With DFT-HSE06, we obtain for interstitial Mo in 4H-SiC in P63mc (4H polytype, charge +3, spin 3/2, about C3v symmetry, nucleus: Si with 4 C at 1.76 to 2.06 Å and 1 Mo at 2.27 Å, 2.27 Å from the atom with the most spin, mean of 3 alike) (remark: the ground state is unsure; the isotropic part lacks core polarization) a Fermi-contact hyperfine coupling a for silicon-29 of 13.8 MHz and a ²⁹Si dipolar hyperfine coupling T (A∥ = a_iso + 2T) of 0.70 MHz.
Calculations on a C atom (in C4H10AlO; bonded to 3 H and C; one of 2 alike) of the adsorbed product of the step O-H* + AlMe2(OiPr) → O-AlMe(OiPr)* + CH4 on hydroxyl-terminated monoclinic HfO2 (-111) (terminal OH: 2.3 nm⁻², bridging OH: 2.3 nm⁻², H2O: 2.3 nm⁻²) (surface coverage 0.76 nm⁻²) with HSE06 ΔSCF on r2SCAN+rVV10 geometries (remark: its lab check passed, but had no case like this; the product may have lower forms) yield a C 1s BE (vs. E_vac of the adsorbate-free surface, one-point calibration to experiment) of 289.68 eV.
Calculations on Si-C bond oxidation of Si(OH)F2-CH2SiH3 (cluster model for SiC or SiCO) by aqueous H2O2/F⁻ (multi-step oxidation pathway, 3 extra explicit waters, 1 mol L⁻¹ pre-associated etchant) with r2SCAN-D4/SMD//B3LYP-D4 (remark: this method missed its lab check) yield a Gibbs free energy of the reactant complex relative to the separated reactants at 25 °C of 4.5 kJ mol⁻¹, a ΔG of TS1 for Si-F bond formation at 25 °C with respect to the separate reactants of 20.8 kJ mol⁻¹, a G(first intermediate, adduct) − G(separated reactants) at 25 °C of -5.2 kJ mol⁻¹, a G_rel of TS2 (Si–O forming, 3 × H transfer, 25 °C, zero at isolated reactants) of 53.2 kJ mol⁻¹, a relative Gibbs energy of the adduct INT2 (25 °C, separated reactants as zero) of 29.5 kJ mol⁻¹ and a Gibbs energy of the third transition state relative to the separated reactants (C-O forms, Si-C breaks, O-O breaks and H transfer, 25 °C) of 76.8 kJ/mol.
With optB88-vdW on rev-vdW-DF2 geometries, we obtain for an ordered monolayer of the alcohol C4H10O (R-OH → RO* + ½ H2, R = butyl) on bare (100) surface of TiN (coverage 4.48 molecules nm⁻², 2 per surface cell) (remark: not checked against measurements) an average reaction energy per adsorbate (uncoated surface and gas as reference, negative = favourable) of -1.82 eV.
Calculations on the gas-phase dissociative ionization e⁻ + Ir(CO)(PMe3) → Ir(CO)⁺ + PMe3 + 2 e⁻ with CCSD(T)//ωB97X-D3(BJ) (remark: not checked against measurements) yield a thermodynamic energy threshold E_thr at 0 K of 11.02 eV.
Calculations on carbon interstitial migration in tetragonal Al3 Ru2 in I4/mmm, No. 139 (at the highest-energy transition state for diffusion along [001], C coordinated by 2 Ru and 2 Al) with DFT-r2SCAN (remark: rough, from a coarse k-mesh) yield a relaxation volume ΔV_rel of 12.7 Å3.
With RPBE//rev-vdW-DF2, we obtain for the reaction WO2Cl2* → WO2Cl* + Cl* on Si-terminated tetragonal WSi2(112) precovered with 7.2 H per nm² (1.24 nm² cell) (remark: the saddle has no imaginary mode on a rigid slab; the layer rearranges into a higher form than its reference, and a lower one may exist) an apparent activation barrier, referenced to the gas-phase reactant of -0.51 eV and an E_TS(covered) − E_TS(clean), both relative to the gas phase of 0.47 eV.
With r2SCAN on r2SCAN+rVV10 geometries, we obtain for a surface O atom (bonded to H, and to Ti of the adsorbate; accepting an H bond from O; 0.8 Å above the adsorbate-free surface's top heavy atom) beside reacted Ti(OMe)4 (turned into C4H13O5Ti (with OH from the slab, on Si)) on Si(100)-(2×1), with one OH and one H on each dimer, and every OH on the same side of the row (coverage 0.85 per nm²) (remark: the surface is metastable, as it has a lower form; other products may be lower) a Bader effective charge of oxygen in the ground state of -1.26 e and a Bader charge of O with the core hole (hole charge included) of -0.82 e.
With r2SCAN with semicore states, we obtain for an In atom (bonded to 6 O at 2.16 to 2.28 Å) in a-In–Ga–Zn–O with cation ratio In:Ga:Zn = 2:3:1 (pristine structure from quench run 3) (remark: such values missed their lab check, which had only other elements; a learned potential made the glass; the sign means little, as η is near 1) a ¹¹⁵In quadrupolar coupling constant C_Q of 176 MHz.
With B3LYP-D4/C-PCM, we obtain for the first intermediate in the aqueous cleavage of the Ge-O bond of GeF3-OSi(OH)3 (a cluster model of a silicate of Ge) by acid hydrolysis with H3O⁺ (3 further explicit waters, etchant at 1 mol/L, associative path; at this point: adduct) a Ge–O distance to the leaving group of 1.751 Å.
Calculations on the reaction 1/2 H2(g) → H(surface) on asymmetric-dimer Si0.5Ge0.5(100)-p(2×2) dosed from the pristine state to 4.9 adsorbed H per nm² (1.23 nm^2 surface supercell) with RPBE//r2SCAN+rVV10 (remark: r2SCAN+rVV10 missed its lab check on metals; one random arrangement of the alloy) yield a mean differential reaction energy over the range from zero to this coverage of -0.59 eV and a ΔE_r averaged over the coverage interval starting at 3.3 nm⁻² and ending at this coverage of -0.61 eV.
Calculations on a free-standing (0001) film of 7 cation layers cut from wurtzite (P63mc) ZnO (2×2 cell, with 2 × (OH⁻ added on the positive face and H⁺ added on the negative face) per 36 Å² cell) with r2SCAN+rVV10 (remark: not checked against measurements) yield a bulk-referenced out-of-plane strain between cation planes 1 and 2 (labeled from the face with positive bound polarization charge) of 0.9 %, a bulk-referenced out-of-plane strain between cation planes 2 and 3 (labeled from the face with positive bound polarization charge) of 0.1 %, a bulk-referenced out-of-plane strain between cation planes 3 and 4 (labeled from the face with positive bound polarization charge) of 0.3 %, a bulk-referenced out-of-plane strain between cation planes 4 and 5 (labeled from the face with positive bound polarization charge) of 0.3 %, a bulk-referenced out-of-plane strain between cation planes 5 and 6 (labeled from the face with positive bound polarization charge) of 0.3 % and a bulk-referenced out-of-plane strain between cation planes 6 and 7 (labeled from the face with positive bound polarization charge) of 0.6 %.
With DFT-PBEsol, we obtain for IrAl3 in P63/mmc (Na3As-type structure, in tension along [2-1-10], other stresses relaxed) (remark: not checked against measurements; in r2SCAN an instability sets in before the peak) an engineering tensile strain at peak stress of 25 %.
Calculations on a (001)-oriented ferroelectric PbZr0.5Ti0.5O3 film (P4mm) sandwiched between short-circuited TiC(001) electrodes (16 cation planes thick, ending in (Zr,Ti)O2 below and PbO above, ordered alloy, rock-salt TiC strained to fit the film, abrupt single-domain model) with TASK on r2SCAN+rVV10 geometries (remark: not checked against measurements; the electrode is strained by up to 7.7%; carriers spilled into the film in r2SCAN+rVV10, so barriers and fields reflect a pinned band edge, not the interface; such voltages were far off in lab checks, mostly with the wrong sign) yield a top-minus-bottom electron barrier asymmetry at D = 0, expressed as a voltage of 0.20 V.
Calculations on C in an interstitial site at the commensurate Al3Sc(111)/TaN(0001) interface, TaN in the WC-type structure with N termination (A = 0.87 nm² per solute, coincidence lattice of 1:4 surface meshes, azimuthal rotation 0°, TaN strained by -1.6% and -1.6%) with DFT-PBEsol (remark: not checked against measurements; an idealized interface, with no sites tried inside the TaN) yield an energy of the solute at its most stable segregation site minus that at an interstitial site in bulk Al3Sc of -0.08 eV.
Calculations on one NO molecule in OH-containing amorphous SiO2 (OH/Si molar ratio 1/6, cell composition Si36O75H6) (at one cell's bottleneck, in a ring of 10 Si and 10 O atoms, centred 2.34 Å from the nearest atom of the undisturbed glass, closest contact N to O 2.51 Å) with r2SCAN+rVV10 (remark: the glass is a bond-switching model; the search can miss sites where the gas takes an electron or reacts) yield a jump distance of 3.0 Å, a largest net host-atom displacement for the hop across the barrier of 0.8 Å, a hopping barrier for that one jump from its shallower minimum, using coarser settings of 0.12 eV and a single-jump E_a from the more stable side (coarser settings) of 0.18 eV.
Calculations on argon interstitial migration in rhombohedral lanthanum aluminium oxide (path: the lowest for long-range travel, charge 0) with DFT-PBEsol (remark: rough, as the host's stress is far from linear; a rival form or path lies close; not checked against measurements) yield a volume of migration, defined as +∂E_m/∂p of 3.1 Å3, a slope of migration energy vs. tensile biaxial strain in the (001) plane of -122 meV/%, a min. dE_m/dε over orientations (uniaxial stress ∥ [100], tensile ε > 0) of -197 meV/% and a max. dE_m/dε over orientations (uniaxial stress ∥ [100], tensile ε > 0) of 125 meV/%.
With DFT-HSE06, we obtain for a nitrogen-on-oxygen antisite adjacent to a nitrogen-on-oxygen antisite in sinoite (disilicon dinitride oxide) (charge -1, spin 1/2, about Cs symmetry, nucleus: N with 3 Si at 1.72 to 1.73 Å, 2.76 Å from the atom with the most spin, mean of 2 alike) (remark: this charge is never the stable one) a ¹⁴N principal hyperfine coupling constant (smallest in magnitude) of -0.05 MHz, a nitrogen-14 hyperfine interaction tensor eigenvalue with the middle absolute value of -0.18 MHz, a principal ¹⁴N hyperfine coupling constant of largest magnitude of 4.98 MHz and a core-polarization contribution to the ¹⁴N isotropic hyperfine coupling constant of -1.52 MHz.
With DFT-r2SCAN, we obtain for an O atom (neighbours Ga at 1.84 Å (which has 4 O), Zn at 1.92 Å (3 O), Zn at 1.93 Å (4 O); 2.82 Å from the defect) at an O vacancy holding one H (charge -1; as H on metal; the missing O was bonded to 1 Ga and 3 Zn; nearest metals Zn at 1.7 Å, Zn at 1.9 Å, Ga at 2.2 Å, Zn at 2.6 Å and Ga at 3.2 Å) in amorphous GaZnO_x (Ga/Zn = 1/1) (remark: not checked against measurements; a learned potential made the glass; metals trap two of the electrons; without the cell's charged background, about 0.2 eV higher per unit of positive charge; with the core hole its sign may differ) an initial-state chemical shift of the O 1s binding energy from its mean in the defect-free film of -0.38 eV and an initial-state O 1s core-level shift (CLS) from the same atom's binding energy in the pristine structure of -0.84 eV.
With DD-PBE0 on HSE06 geometries, we obtain for a substitutional zinc impurity at the gallium site adjacent to interstitial fluorine in gallium mononitride (GaN) (charge -1, spin 1/2, about Cs symmetry, nucleus: Zn with 3 N at 1.95 to 2.02 Å and 1 F at 1.96 Å, part of the defect, 2.91 Å from the atom with the most spin) (remark: the isotropic part lacks core polarization) an a_iso(⁶⁷Zn) of -2.70 MHz and an axial hyperfine parameter b(⁶⁷Zn) (where A∥ = a + 2b) of 0.31 MHz.
Calculations on Ni(PF3)4* → Ni(PF3)3* + PF3* on the (110) face of NiAl, Al/Ni-terminated, with 7.3 CH3 nm⁻² preadsorbed (cell cross-section 1.64 nm^2) with harmonic transition-state theory on optB88-vdW//rev-vdW-DF2 (remark: the same calculation in rev-vdW-DF2 missed its lab check on clean surfaces' barriers; may be too fast, as any rise to the separated fragments isn't counted) yield a log10 k_f(200 °C) in s⁻¹ of 1.0, a log10 k_f(300 °C) in s⁻¹ of 3.3, a log10 k_f(400 °C) in s⁻¹ of 4.9 and a log10 γ (reaction probability per gas-phase collision with the surface, no blocking by the layer, 300 °C) of -8.1.
With PBEsol ΔSCF on r2SCAN geometries, we obtain for Zn on Ga's site next to interstitial Li in zinc-blende GaAs in F-43m (charge 0, atom: As with 3 Ga at 2.45 to 2.47 Å, 1 Li at 2.46 Å and 1 Zn at 2.50 Å, 2.5 Å from the defect) (remark: such values missed their lab check; one k-point can split like atoms by about 0.3 eV) a change in arsenic 3d binding energy from its perfect-crystal value of -0.12 eV.
With DFT-r2SCAN, we obtain for vacancy-assisted palladium migration in tetragonal iridium(IV) oxide (IrO2) in P42/mnm, No. 136 (Ir-site substitutional–vacancy pair, vacancy also on the Ir site) (remark: not checked against measurements; a structure wasn't relaxed in its final electronic state) a vacancy–solute binding energy, positive for attraction of 0.06 eV.
Calculations on a substitutional scandium impurity at the magnesium site adjacent to a substitutional titanium impurity at the magnesium site in magnesium monoxide (MgO) (charge-state-specific ground-state geometry) with DFT-r2SCAN (remark: the supercell may bias an open shell's anisotropy; not checked against measurements) yield a lowest eigenvalue of the elastic dipole tensor in charge state +1, with the Fermi level at the VBM (positive for lattice expansion) of 5.0 eV, a median eigenvalue of P_ij for q = +1 and E_F = E_v (positive = lattice expansion) of 7.8 eV and a maximum eigenvalue of the elastic dipole tensor P_ij for q = +1 and E_F = E_VBM (positive = expansive) of 9.8 eV.
Calculations on W on Al's site in wurtzite AlN in P63mc (charge +1, spin 1, about C3v symmetry) with PBEsol on HSE06 geometries yield a N↑ − N↓ summed over all Al atoms of 0.21 electrons, a N↑ − N↓ summed over all N atoms of 0.47 electrons and a N↑ − N↓ summed over all W atoms of 1.32 electrons.
With HISS, we obtain for a substitutional sulfur impurity at the oxygen site in hafnium zirconate (HfZrO4) in Pc, No. 7 (on the O sublattice with 2 Hf and 1 Zr neighbours, average bond length 2.11 Å, total magnetization 1 μB for q = +3 and 0 μB for q = +2, in a metastable structure at q = +2) (remark: one charge is never the lowest (negative U); the carrier changes its orbital on the way; the host also self-traps holes; such barriers missed their lab check, and real ones can be far lower) a Marcus activation energy for hole capture by the defect in charge state +2 of 0.01 eV.
Calculations on a Zn atom (bonded to 4 O at 1.93 to 2.12 Å) in amorphous In-Ga-Zn oxide (In:Ga:Zn = 5:1:6) (defect-free, quenched sample 6) with r2SCAN with semicore states (remark: such values missed their lab check; a learned potential made the glass) yield a ⁶⁷Zn quadrupole coupling constant (C_Q) of 23.4 MHz.
Calculations on C_O with added H near the a-Al2O3/a-In3GaZn2O8 interface (5.3 Å into the a-In3GaZn2O8 from interface 1) with TASK (remark: one site in one model; shallow levels aren't counted; the passivant doesn't stay bonded at the defect; includes a wider rearrangement of the stack; its depth differs with its charge) yield a preferred charge state for a Fermi level at the valence band top of amorphous In3GaZn2O8 of 7 e and a stable charge state with the Fermi level at the conduction band minimum of a-In3GaZn2O8 of 5 e.
Calculations on an ordered monolayer of the carboxylic acid C12H25NO2 (R-COOH → RCOO* + ½ H2, R = 11-aminoundecyl) on adsorbate-free W(110) surface (coverage 4.04 molecules nm⁻², 2 per surface cell) with optB88-vdW on rev-vdW-DF2 geometries (remark: not checked against measurements; a carboxylate has bent over, and binds through its carbon too) yield an average reaction energy per adsorbate (uncoated surface and gas as reference, negative = favourable) of -3.52 eV.
Calculations on vacancy-assisted palladium migration in hexagonal tantalum(III) nitride (TaN) in P-62m, No. 189 (Ta-site substitutional–vacancy pair, vacancy also on the Ta site) with RPBE on r2SCAN geometries (remark: not checked against measurements; activation energies built on it missed their lab check) yield a migration barrier E_m (∥ [001]) of 3.39 eV, an E_m (3D), upper bound of 4.83 eV and a peak energy of the highest impurity–vacancy exchange step, measured from the most strongly bound impurity–vacancy pair of 3.26 eV.
With BEEF-vdW on rev-vdW-DF2 geometries, we obtain for an ordered monolayer of the thiol C4H10S (R-SH → RS* + H*, R = butyl, H* on a surface anion) on bare (110) surface of RuO2 (remark: not checked against measurements; r2SCAN+rVV10's magnetism here may be an artefact; a small difference, which magnifies errors; at one density or more, without spin, though the layer may be magnetic) an incremental reaction energy per added molecule (2.55 → 3.40 nm⁻², negative if exothermic) of -1.2 eV and an incremental reaction energy per added molecule (3.40 → 5.10 nm⁻², negative if exothermic) of -1.2 eV.
With r2SCAN+rVV10, we obtain for Al,Y-codoped m-HfO2 (P21/c), 3.12% Al and 3.12% Y per cation site, compensating V_O on 1.56% of O sites (stress-free, Hf30AlYO63 SQS supercell, one configuration) an orientationally averaged static dielectric constant, clamped cell of 17.3, a smallest eigenvalue of the static ε_r tensor at zero strain change of 14.8, an ε_2^S (static, ε_1^S ≤ ε_2^S ≤ ε_3^S, principal values) of 18.3 and a highest principal static relative permittivity at constant strain of 19.0.